[r2SCAN-D4//ωB97X-D3(BJ)] the gas-phase dissociation ZnH(NMe2) → Zn(NMe2) + H (remark: not checked against measurements): bond dissociation energy at 0 K = 3.40 eV
[ωB97M-V//ωB97X-D3(BJ)] gas-phase dissociation ZrCp(OH)2 → Zr(OH)2 + Cp (remark: not checked against measurements; a ground state's spin is unsure): bond dissociation energy at 0 K = 4.66 eV